Computed values

Compound  Space group  Case  Functional  Remark  Result
aluminum nitride AlN  P6₃mc, hexagonal  ordered alloy formed by replacing 1 out of every 8 Al atoms with Cd, WZ structure, P3m1 Al₇CdN₈ cell, charge state q = 0, (101̄0)[1̄21̄0] shear loading, other σ_ij = 0  DFT (r2SCAN)  -  net magnetic moment of the 16-atom cell under a shear strain of 0% 1 μ_B; net magnetic moment of the 16-atom cell under a shear strain of 1.4% 1 μ_B; net magnetic moment of the 16-atom cell under a shear strain of 3.5% 1 μ_B; net magnetic moment of the 16-atom cell under a shear strain of 7% 1 μ_B; net magnetic moment of the 16-atom cell under a shear strain of 10.5% 1 μ_B; net magnetic moment of the 16-atom cell under a shear strain of 14% 1 μ_B
Fe  Im3̄m, cubic  tensile axis ∥ [111], all other σ_ij = 0  DFT-PBEsol  past the first instability in PBEsol  total magnetic moment of the 1-atom cell at a tensile strain of 25% 2.32 μ_B; total magnetic moment of the 1-atom cell at a tensile strain of 27.5% 2.34 μ_B; total magnetic moment of the 1-atom cell at a tensile strain of 30% 2.35 μ_B; total magnetic moment of the 1-atom cell at a tensile strain of 32.5% 2.37 μ_B; total magnetic moment of the 1-atom cell at a tensile strain of 35% 2.39 μ_B